{"formula": "cubic Mg3P2 (magnesium phosphide)", "sg": "Pn-3m, #224", "case": "(111) slab, 13.8 Å slab", "xc": "revPBE+D3", "electron affinity (EA) [eV]": 2.46}
{"formula": "rhombohedral ScBi2AlO6 (scandium bismuth aluminum oxide)", "sg": "R3, #146", "case": "V_Al^{0} center, 40-atom simulation cell", "xc": "GGA-PBEsol", "remark": "doubtful", "net spin magnetic moment per cell [μB]": 0.916}